Computed values

According to transition-state theory on rev-vdW-DF2//r2SCAN+rVV10, the reaction O-H* + Mo(MeCp)(CO)2(NO) → O-Mo(CO)2(NO)* + MeCpH (Mo(MeCp)(CO)2(NO) = dicarbonyl(methylcyclopentadienyl)(nitrosyl)molybdenum) at a full inhibitor layer of acetic acid (bound by AcOH + OH* → C2H3O2* + H2O; 3.4 per nm²), less one molecule per cell, on amorphous SiO2 surface with an OH density of 4.1 nm⁻² (surface cell area 1.45 nm², p = 10 Pa) (remark: not checked against measurements; a higher saddle may lie on the way; an unconfirmed saddle; one patch of a glass that a learned potential made; the slab has a lower form; with estimated vibrations) has a log10 of the net rate per site in s⁻¹, ignoring competing reactions (150 °C) of -13.7, a log10 of the net rate per site in s⁻¹, ignoring competing reactions (250 °C) of -11.4 and a log10 of the net rate per site in s⁻¹, ignoring competing reactions (350 °C) of -9.8. According to transition-state theory on HSE06-D3(BJ)//r2SCAN+rVV10, the reaction [C4H9S]* + GaMe3 → Me* + [C4H9S]GaMe2 (GaMe3 = trimethylgallium) at a full inhibitor layer of butanethiol (bound by BuSH + OH* → C4H9S* + H2O; 3.3 per nm²) on amorphous HfO2 with 6.7 OH per nm² (1.19 nm² cell, gas at 10 Pa) (remark: not checked against measurements; from a constrained structure, not a true saddle; one patch of a glass that a learned potential made; the products lie above the transition state; with estimated vibrations) has a log10 of the net rate per site in s⁻¹, ignoring competing reactions (150 °C) of -6.1, a log10 of the net rate per site in s⁻¹, ignoring competing reactions (250 °C) of -5.5 and a log10 of the net rate per site in s⁻¹, ignoring competing reactions (350 °C) of -5.0. At the transition-state theory on r2SCAN+rVV10 level, the reaction MoCl5 → MoCl4* + Cl* at a full inhibitor layer of isopropanol (bound by iPrOH → C3H7O* + ½ H2; 5.0 per nm²) on pristine TiN(100) (surface cell area 1.78 nm², p = 10 Pa) (remark: not checked against measurements; a product has no bond to the surface, and might desorb; each molecule is taken to wait as the bound ion; from a constrained structure, not a true saddle; the adsorbed precursor is ionized, so this holds only at about one per cell; the product can fall back, so it assumes a further step that takes 1 s; with estimated vibrations) shows a log10 of the net rate per site in s⁻¹, ignoring competing reactions (250 °C) of -0.1, a log10 of the net rate per site in s⁻¹, ignoring competing reactions (400 °C) of -0.5 and a log10 of the net rate per site in s⁻¹, ignoring competing reactions (550 °C) of -1.4. At the rev-vdW-DF2//r2SCAN+rVV10 level, the reaction SiH3(NSi2H6) → SiH3* + NSi2H6* at a full inhibitor layer of aniline (bound by aniline → C6H6N* + ½ H2; 5.4 per nm²) on clean copper (111) surface (cell footprint 1.48 nm²) (remark: not checked against measurements; the top may be a constrained point on the way into the layer) shows a transition-state energy (relative to the separated reactants) of 4.91 eV and a shift of the transition-state energy by the inhibitor (inhibited less uninhibited surface, each at its best site) of 4.65 eV. According to transition-state theory on ωB97M-V//r2SCAN+rVV10, H2 adsorbed on amorphous Si3N4 with 4.3 NH2 and 4.3 NH per nm², carrying the product of N-H* + Ru(dmpd)2 → N-Ru(dmpd)* + Hdmpd (surface cell area 1.16 nm², p = 10 Pa) (remark: not checked against measurements; one patch of a glass that a learned potential made; the precursor's own reaction is doubtful; the slab has a lower form) has a log10 of the equilibrium fractional coverage by the intact molecule, ignoring reactions (250 °C) of -9.3. At the transition-state theory on rev-vdW-DF2//r2SCAN+rVV10 (no better than guessing on published processes) level, the initial uptake of Mo(CO)6 with no inhibitor on Co(0001) covered by a full monolayer of H in fcc hollows, compared with amorphous SiO2 at 4.1 OH nm⁻² (precursor pressure at the surface 10 Pa) (remark: this method missed its lab check on sticking probabilities; first steps on ideal surfaces, not a film's selectivity; one patch of a glass that a learned potential made; the limits are for a further step that takes 1 s or no time; the slab has a lower form; this approach missed its lab check on selectivity) shows a lower limit of log10 of the uptake rate on H-covered Co over that on SiO2 (150 °C) of -9.1, a lower limit of log10 of the uptake rate on H-covered Co over that on SiO2 (250 °C) of -9.9, a lower limit of log10 of the uptake rate on H-covered Co over that on SiO2 (350 °C) of -10.5, a upper limit of log10 of the uptake rate on H-covered Co over that on SiO2 (150 °C) of -5.4, a upper limit of log10 of the uptake rate on H-covered Co over that on SiO2 (250 °C) of -4.4 and a upper limit of log10 of the uptake rate on H-covered Co over that on SiO2 (350 °C) of -3.7. At the transition-state theory on rev-vdW-DF2//r2SCAN+rVV10 level, the reaction [C3H2N2]H* + MoCl5 → [C3H2N2]MoCl4* + HCl at a full inhibitor layer of imidazole (bound by imidazole → C3H3N2* + ½ H2; 6.1 per nm²) on clean tungsten (110) surface (surface cell area 1.48 nm², p = 10 Pa) (remark: not checked against measurements; each molecule is taken to wait as the bound ion; with estimated vibrations) shows a Arrhenius activation energy of desorption of the gaseous product (400 °C) of 0.39 eV and a log10 of the rate constant of desorption of the gaseous product in s⁻¹ (400 °C) of 13.1. At the transition-state theory on optB88-vdW//r2SCAN+rVV10 level, the reaction Hf(NEtMe)4 → Hf(NEtMe)3* + NEtMe* (Hf(NEtMe)4 = tetrakis(ethylmethylamido)hafnium) at a full inhibitor layer of pyridine (bound by pyridine → pyridine*; 2.5 per nm²) on clean ruthenium (0001) surface (surface cell area 1.57 nm², p = 10 Pa) (remark: not checked against measurements; an unconfirmed saddle; the inhibitors move aside, over an unknown barrier; with estimated vibrations) shows a log10 of the rate constant of the reaction from the adsorbed state in s⁻¹ (250 °C) of -0.3. According to transition-state theory on optB88-vdW//r2SCAN+rVV10, MoCl5 adsorbed on a full inhibitor layer of aniline (bound by aniline + OH* → C6H6N* + H2O; 3.3 per nm²), less one molecule per cell, on (0001) facet of hexagonal La2O3 bearing 10.0 hydroxyl (OH) groups per square nanometer (surface cell area 1.20 nm², p = 10 Pa) (remark: not checked against measurements; the adsorbed precursor is ionized, so this holds only at about one per cell; the slab has a lower form; the surface has many forms, and lower ones may exist; with estimated vibrations) has a log10 of the equilibrium fractional coverage by the intact molecule, ignoring reactions (400 °C) of -2.8. According to r2SCAN+rVV10, dicarbonyl(methylcyclopentadienyl)(nitrosyl)molybdenum adsorbed on amorphous MoO3 surface bearing 4.1 OH groups per square nanometer, a model of the native oxide on Mo metal (cell footprint 1.46 nm²) (remark: one patch of a glass that a learned potential made) has a change in the cell's dipole moment on adsorption (positive if its positive end points outward) of 0.43 e Å, a zero-point correction to the adsorption energy of 0.03 eV and a harmonic entropy of adsorption (250 °C, 1 bar) of -201 J/(mol K). At the optB88-vdW//r2SCAN+rVV10 level, the reaction [C4H9S]* + MoO2Cl2 → Cl* + [C4H9S]MoO2Cl at a full inhibitor layer of butanethiol (bound by BuSH → C4H9S* + H*; 4.4 per nm²) on bare NiSi(010), in the setting Pnma, whose b is the shortest axis (1.13 nm² cell) (remark: not checked against measurements; from a constrained structure, not a true saddle; the products lie above the transition state; the slab has a lower form; the top is only an upper limit; the top may be a constrained point on the way into the layer) shows a transition-state energy (relative to the separated reactants) of -0.38 eV. At the transition-state theory on r2SCAN+rVV10 level, MoOCl4 adsorbed on Si(100)-2×1:H, with a single H on every dimer atom (surface cell area 1.18 nm², p = 10 Pa) (remark: not checked against measurements; an electron probably moves on adsorption) shows a log10 of the equilibrium fractional coverage by the intact molecule, ignoring reactions (250 °C) of -6.2. At the transition-state theory on optB88-vdW//r2SCAN+rVV10 level, H2 adsorbed on amorphous Al2O3 with 7.2 OH per nm², carrying the product of O-H* + RuCpEt(CO)2 → O-RuEt(CO)2* + CpH (cell footprint 1.11 nm²) (remark: not checked against measurements; one patch of a glass that a learned potential made; the precursor's own reaction is doubtful; the slab has a lower form) shows a log10 of the rate constant of molecular desorption in s⁻¹ (150 °C) of 12.5, a log10 of the rate constant of molecular desorption in s⁻¹ (250 °C) of 12.5, a log10 of the rate constant of molecular desorption in s⁻¹ (350 °C) of 12.5 and a log10 of the rate constant of molecular desorption in s⁻¹ (450 °C) of 12.5. At the r2SCAN+rVV10 level, MoCl5 adsorbed on a full inhibitor layer of butyltrihydroxysilane (bound by Si(nBu)(OH)3 → SiC4H11O3* + ½ H2; 5.2 per nm²) on clean molybdenum (110) surface (cell footprint 1.54 nm²) (remark: the adsorbed precursor is ionized, so this holds only at about one per cell; the reference layer relaxed to a lower form) shows a shortest distance from the molecule's Cl to an inhibitor's H of 2.50 Å, a height of the precursor's Mo above the undisturbed layer's top heavy atom of 1.7 Å and a net Bader charge of the adsorbed molecule of -0.73 e. According to r2SCAN+rVV10, the reaction C2H3O2* + H2 → AcOH + H* at a full inhibitor layer of acetic acid (bound by AcOH → C2H3O2* + ½ H2; 5.2 per nm²) on bare TaN(100) (cubic, distorted) (cell footprint 1.54 nm²) (remark: this method missed its lab check on layers' densities and losses; a structure isn't fully relaxed; the ideal slab's distortion is peculiar to this cell) has a reaction energy (from the separated reactants to the separated products) of 2.80 eV and a desorption energy of the gaseous product of 1.86 eV.